Computed values

[r2SCAN+rVV10] pyrrole adsorbed on hydroxylated α-Al2O3(0001), with 15.3 bridging OH per nm², adsorbed as the whole molecule, 0.73 per square nanometre: distortion energy of the surface on adsorption = 0.04 eV, adsorbate strain energy (distortion/interaction analysis) = 0.02 eV, adsorbate-slab interaction energy, excluding deformation energies = -0.72 eV, nonlocal correlation contribution to the adsorption energy (dispersion) = -0.21 eV
[DFT-PBEsol] m-zirconia, complex of an oxygen-site vacancy and substitutional nitrogen on the oxygen site (VO–NO), ground-state configuration along the migration path (remark: a rival form or path lies close; not checked against measurements): charge-state -1 relaxation volume, Fermi level pinned to the valence band edge = 2.2 Å³, relaxation volume in charge state -1 with the Fermi level at the conduction band minimum = 1.2 Å³
[r2SCAN+rVV10] ordered In₀.₇₅Al₀.₂₅As [P4̄3m], ruthenium interstitial defect (Ruᵢ), ordered alloy: dNN(Ru–Al) at q = +2 = 2.58 angstrom, dNN(Ru–Al) at q = +1 = 2.52 angstrom, dNN(Ru–Al) at q = 0 = 2.46 angstrom
[LAK on r2SCAN geometries] a-Ga₂O₃, O atom (bonded to 3 Ga; 3.08 Å from the defect) at interstitial H (charge +1; as a hydroxyl; nearest metals Ga at 2.4 Å, Ga at 2.5 Å, Ga at 2.6 Å, Ga at 2.7 Å and Ga at 3.2 Å) (remark: such values missed their lab check; a learned potential made the glass): C_Q (e²qQ/h) of ¹⁷O = 5.59 MHz
[DFT (r2SCAN)] Si substituting for Ni at the coincidence interface of Si-terminated NiSi2(111) with Si-terminated 3C-SiC(111), SiC strained 2.9% and 2.9% to fit a 9:13 surface-cell match at 13.9°, antisite density one per 1.13 nm² (remark: this method missed its lab check; an idealized interface, with no sites tried inside the SiC; the conductor would break within itself first): Rice–Wang strengthening energy per antisite atom on the NiSi₂ fracture surface (positive if strengthening, negative if embrittling) = -0.68 eV, ΔW_sep per area (antisite on the NiSi₂ fracture surface) = -0.10 J m⁻²
[DFT (r2SCAN)] MoSi₂ (molybdenum disilicide) [I4/mmm], dissolved Ru, rich limits from the elemental reference phases or the onset of spontaneous vacancy formation, neglecting secondary compound phases (remark: this method missed its lab check; may not be converged with the cell's size; this route is in doubt): equilibrium activation energy Q for diffusion via Mo vacancies in the Mo-rich limit, measured from its lowest-energy site = 10.09 eV, activation energy for Mo-vacancy-mediated diffusion at equilibrium under Si-rich conditions, referenced to the most stable site = 8.68 eV
[r2SCAN ΔSCF on r2SCAN+rVV10 geometries] hydroxylated wurtzite ZnO(0001) (5.6 bridging OH/nm²), N atom (in C6H18N3Sn; bonded to 2 C and Sn) of the adsorbed product of the step O-H* + Sn(NMe2)4 → O-Sn(NMe2)3* + HNMe2, 0.92 nm⁻² coverage (remark: its lab check passed, but had no case like this; the slab has an unscreened polarization field; the slab's own field lowers the top's lines by roughly 0.2 eV against the substrate's; the product may have lower forms): N 1s binding energy (referenced to the vacuum level of the adsorbate-free surface, calibrated to one measured line) = 401.09 eV
[LAK on r2SCAN geometries] amorphous oxide with a metal composition of In:Ga:Zn = 2:1:3, O atom (bonded to 2 In and 2 Zn; 3.54 Å from the defect) at interstitial H (charge +1; as a hydroxyl; nearest metals Zn at 2.4 Å, Zn at 2.4 Å, In at 2.7 Å, In at 2.8 Å and In at 2.8 Å) (remark: such values missed their lab check; a learned potential made the glass): C_Q (e²qQ/h) of ¹⁷O = 2.64 MHz
[harmonic transition-state theory on rev-vdW-DF2] step in which adsorbed CH₂C and adsorbed O react to give adsorbed CHC and adsorbed OH on Cu(111) (remark: this method missed its lab check on barriers): common logarithm of the rate constant of the forward reaction in s⁻¹ per site, at 200 °C and unit coverages = 6.2, common logarithm of the rate constant of the forward reaction in s⁻¹ per site, at 300 °C and unit coverages = 7.4, common logarithm of the rate constant of the forward reaction in s⁻¹ per site, at 400 °C and unit coverages = 8.2, base-10 logarithm of the per-site reverse rate constant in s⁻¹ at 300 °C and unit coverages = 5.2
[r2SCAN+rVV10] amorphous HfO₂ with 6.7 OH/nm², reaction O-H* + Hf(NMe2)4 → O-Hf(NMe2)3* + HNMe2 (Hf(NMe2)4 = tetrakis(dimethylamido)hafnium) at a full inhibitor layer of methanethiol (bound by MeSH + OH* → CH3S* + H2O; 3.3 per nm²), surface cell area 1.19 nm² (remark: not checked against measurements; from a constrained structure, not a true saddle; one patch of a glass that a learned potential made): apparent barrier (transition state vs. separated reactants) = -1.32 eV, inhibitor-induced shift in transition-state energy (inhibited minus uninhibited surface, each at its best site) = 0.74 eV
[r2SCAN+rVV10] Zr₂Al₂O₇ (amorphous), reaction Al-O + H2O → Al-OH + H-O of one molecule with one Al-O bond, at one 1.81 Å bond picked as typical, with the attacked Al bonded to 5 O, and the leaving O to 1 Al and 2 Zr at angles of 112° and 133° to the bond, before the molecule comes (remark: a learned potential made the glass): net Bader charge of the aluminum atom under attack = 2.51 e, Bader charge q(O) of the leaving atom = -1.40 e
[DFT (r2SCAN)] low-density a-InGaZnO₄ (ρ = 5.24 g/cm³), O atom (bonded to 3 In and 1 Zn; 3.42 Å from the defect) at an O vacancy holding one H (charge -1; as H on metal; the missing O was bonded to 1 In, 1 Ga and 1 Zn; nearest metals Ga at 1.7 Å, Zn at 1.9 Å, Zn at 2.9 Å, In at 3.2 Å and In at 3.6 Å) (remark: not checked against measurements; a learned potential made the glass; it may ionize in a larger cell; metals trap two of the electrons, and in HSE06 such forms are almost never as stable as charge +1; without the cell's charged background, about 0.2 eV higher per unit of positive charge; with the core hole its sign may differ): initial-state oxygen 1s core-electron binding energy minus its mean value in the film without defects = 0.01 eV, O 1s binding energy shift in the initial-state approximation, relative to the same atom without the defect = 0.02 eV
[r2SCAN+rVV10] a shorted capacitor of tetragonal (P4mm) KNbO3 (001) between Ir(001) electrodes, 17 cation planes thick, ending in KO, fcc Ir strained to fit the film, abrupt single-domain model, planes counted from the interface that the polarization points away from (remark: not checked against measurements): polar cation–anion offset (out of plane, cation plane no. 13) = 0.08 angstrom, polar cation–anion offset (out of plane, cation plane no. 14) = 0.14 angstrom, polar cation–anion offset (out of plane, cation plane no. 15) = 0.06 angstrom, polar cation–anion offset (out of plane, cation plane no. 16) = 0.17 angstrom, polar cation–anion offset (out of plane, cation plane no. 17) = -0.27 angstrom
[r2SCAN+rVV10//rev-vdW-DF2] CH₂CHC(C)O/Mo(321) (remark: the same calculation in rev-vdW-DF2 missed its lab check): formation energy E_f with respect to gaseous CH₄, H₂O and H₂ = 2.52 eV
[r2SCAN + Boltzmann transport with a constant relaxation time] Ca2Ni3Ge2 [Pmma], r2SCAN structure, axes b < c < a (remark: this method missed its lab check on Hall coefficients for a constant mean free path; so anisotropic that a polycrystal's value can lie far from the mean): weak-field ordinary Hall coefficient at 295 K with the magnetic field along the a axis = -1.17 ×10⁻¹⁰ m³/C, low-field Hall coefficient R0 for H ∥ b at T = 295 K = 3.05 ×10⁻¹⁰ m³/C, 295 K low-field ordinary Hall coefficient (B along c, electrons negative, holes positive) = 3.57 ×10⁻¹⁰ m³/C, directional mean of the ordinary Hall coefficient for ωcτ ≪ 1 at 295 K (RH < 0 for electrons) = 1.82 ×10⁻¹⁰ m³/C
[r2SCAN with a full core hole] amorphous In-Ga-Zn oxide (In:Ga:Zn = 10:1:1), O atom (neighbours Ga at 1.88 Å (which has 4 O), In at 2.06 Å (4 O), In at 2.07 Å (5 O)), defect-free, quenched sample 4, 1 eV broadening, energy scale calibrated to ZnO's measured peak (remark: not checked against measurements; a learned potential made the glass): σ_peak (O K-edge absorption, 1st of 2 peaks) = 1.04 Mb, absolute height of the 2nd of 2 peaks in the oxygen K-edge absorption spectrum = 0.36 Mb
[PBE0-D3(BJ)/SMD//B3LYP-D4] the aqueous cleavage of the In-N bond of In(OH)2(H2O)-NHIn(OH)2(H2O) (a cluster model of InN) by F⁻, 3 further explicit waters, etchant at 1 mol/L, a path on which the metal first binds the new group (remark: this method missed its lab check; the change with temperature is unreliable; the metal has fewer neighbors than in many solids, so may react far more easily than its film; the metal may hold too few waters; ωB97M-V's barriers on metals are below measured ones; forms with a further bridge, which can be much lower, were left out): per-bond log10 TST rate (rate in s⁻¹) for 1 M etchant at T = 80 °C = 2.9
[r2SCAN+rVV10] otherwise H-covered Si(110), gain peak (mostly the Si-H stretch of SiH bonded to three Si) in the infrared difference spectrum (after less before, reacting groups only, field normal to the surface, 20 cm-1 line width) of the step SiH2Cl2(g) → SiH2Cl* + Cl* (at two bonded surface atoms (bare Ge and bare Ge)), 1.3 nm² cell (remark: the product may have lower forms): harm. freq. = 2180 cm-1
[r2SCAN+rVV10] Ru(0001) whose terrace holds 6.0 Cl atoms per nm², etch step *RuCl + *Cl → RuCl2(g) (the Ru is an adatom, and takes Cl from the terrace), 1.01 nm² supercell: Bader charge on the reacting Cl atom in the transition state = -0.47 e
[r2SCAN+rVV10//rev-vdW-DF2] an adlayer of Cp on Al/Ni-terminated NiAl(110), 0.94 nm² cell (remark: not checked against measurements; a forced packing, past saturation): integral formation energy per adsorbate at 6.4 nm⁻², CH₄(g)/H₂(g) references = 7.61 eV
[HSE06-D3(BJ)//r2SCAN+rVV10 with a ωB97M-V cluster correction] low-cristobalite SiO₂(101) carrying 4.9 single silanol (≡Si–OH) sites per nm², etch step (*CH2)SiF2(CH3) + HCl(g) → *CH3 + SiClF2(CH3)(g) (HCl breaking the last Si-C back bond), cell area 1.63 nm² (remark: not checked against measurements): E_ads of the reactant (negative if bound) = -0.45 eV, overall reaction energy (isolated reactants to isolated products) = -0.54 eV, final-state energy relative to the separated reactants (products still adsorbed) = -1.00 eV, E_des of the gaseous product = 0.46 eV
[harmonic transition-state theory on rev-vdW-DF2] SiBr₂CH₃_ads → SiBrCH₃_ads + Br_ads on silicon-terminated tetragonal WSi₂(112) (remark: this method missed its lab check on barriers; no saddle, as the path falls straight to the products): log10 k_fwd (s⁻¹) at 200 °C = 8.5, log10 k_fwd (s⁻¹) at 300 °C = 9.1, log10 k_fwd (s⁻¹) at 400 °C = 9.6, base-10 logarithm of the per-site reverse rate constant in s⁻¹ at 300 °C and unit coverages = 5.3
[transition-state theory on ωB97M(2)//PBE0-D3(BJ)] gas-phase reaction Zr(MeCp)2Me(OMe) + HF → Zr(MeCp)MeF(OMe) + MeCpH (remark: not checked against measurements; the barrier from the reactants' complex may be much higher): log10 k_eff (s⁻¹) per molecule at 100 Pa co-reactant pressure and 200 °C = -4.1, log10 k_eff (s⁻¹) per molecule at 100 Pa co-reactant pressure and 300 °C = -2.9, log10 k_eff (s⁻¹) per molecule at 100 Pa co-reactant pressure and 400 °C = -2.1
[DFT (r2SCAN)] Zn at the Cu(111)/β-Si₃N₄(0001) coincidence interface, interfacial solute density of one atom per 0.50 nm², 9:1 surface cells in coincidence at 0°, Si₃N₄ side strained by -0.3% and -0.3% (remark: not checked against measurements; an idealized interface, with no sites tried inside the Si3N4; the conductor would break within itself first; the fracture surfaces are metastable; includes a transfer of charge that parted faces wouldn't have): ΔE_seg (free surface) for a solute moving from a bulk Cu substitutional site onto the Si₃N₄ fracture surface, negative if bound = 0.01 eV
[scalar-relativistic r2SCAN] pair of neutral Ti and W atoms in vacuum, most stable electronic state found: HOMO level at 0.7 Å separation = -4.52 eV, HOMO level at 0.8 Å separation = -5.33 eV, HOMO level at 0.9 Å separation = -5.67 eV, HOMO level at 1 Å separation = -5.23 eV, HOMO level at 1.1 Å separation = -4.96 eV, HOMO level at 1.2 Å separation = -3.92 eV
[r2SCAN-D4//ωB97X-D3(BJ)] gas-phase EI fragmentation pathway HSO₂ + e⁻ → SO₂ + H⁺ + 2e⁻ (remark: not checked against measurements): thermochemical threshold at 0 K = 14.62 eV
[DFT (r2SCAN)] amorphous oxide with a metal composition of In:Ga:Zn = 2:1:1, Ga atom (bonded to 4 O; 3.99 Å from the defect) at an O vacancy holding one H (charge +1; as H on metal; the missing O was bonded to 3 In and 1 Zn; nearest metals In at 1.9 Å, In at 2.2 Å, In at 2.3 Å, Ga at 3.5 Å and Zn at 3.5 Å) (remark: such values missed their lab check; a learned potential made the glass; includes a lasting rearrangement of the glass): NQCC C_Q for Ga-71 = 18.0 MHz, electric field gradient asymmetry parameter = 0.38
[binary-encounter-Bethe (BEB) theory on Hartree-Fock orbitals with an ωB97M-V threshold] gaseous SiMe2(NHtBu), name: (tert-butylamido)dimethylsilicon (remark: not checked against measurements): total electron-impact ionization cross section Q_ion(50 eV) = 20.8 Å², total electron-impact ionization cross section Q_ion(70 eV) = 22.0 Å², total electron-impact ionization cross section Q_ion(100 eV) = 21.3 Å², total electron-impact ionization cross section Q_ion(200 eV) = 16.7 Å², total electron-impact ionization cross section Q_ion(500 eV) = 9.70 Å², total electron-impact ionization cross section Q_ion(1000 eV) = 5.85 Å²
[detailed balance with unit sticking on rev-vdW-DF2] SiH₂Br₂(ads) on NbSi₂(101̄2) with Si termination (remark: this method missed its lab check on binding energies; some starts fell apart, so it may be short-lived): log10(kd/s⁻¹) for desorption at 200 °C = 5.9, log10(kd/s⁻¹) for desorption at 300 °C = 7.8, log10(kd/s⁻¹) for desorption at 400 °C = 9.1
[r2SCAN+rVV10] N-substituted o-Hf₀.₅Zr₀.₅O₂ (Pca2₁, polar) with N on 3.12% of anion sites and compensating vacancies on 1.56% of O sites, unstressed, one Hf₁₆Zr₁₆O₆₁N₂ SQS, +P to −P along the lowest unconstrained path located, 32 f.u. switched: V/N_cation at the transition state = 33.59 Å³, calculated E_gap (at the transition state) = 3.92 eV
[hybrid DFT (HSE06)] ordered Hf₀.₅Zr₀.₅O₂ [Pc], substitutional antimony on the hafnium site (SbHf), polar orthorhombic phase, Hf and Zr in alternate (001) planes, charge -2, spin 1/2, about C1 symmetry, nucleus: Sb with 5 O at 2.04 to 2.45 Å, part of the defect, 3.32 Å from the atom with the most spin (remark: this charge is never the stable one; a lower, rearranged state exists; the isotropic part lacks core polarization): isotropic ¹²¹Sb hyperfine coupling constant = 315 MHz, anisotropic ¹²¹Sb hyperfine constant b (A∥ = a + 2b) = 36.8 MHz
[ωB97M-V//PBE0-D3(BJ)] the gas-phase reaction [AlH2(SMe)]2 → 2 AlH2(SMe) (remark: not checked against measurements): ΔH_diss at 298 K = 180.6 kJ/mol, free energy change ΔG for the reaction at 298 K, 1 bar = 125 kJ/mol, free energy change ΔG for the reaction at 500 K, 1 bar = 86 kJ/mol, free energy change ΔG for the reaction at 700 K, 1 bar = 48 kJ/mol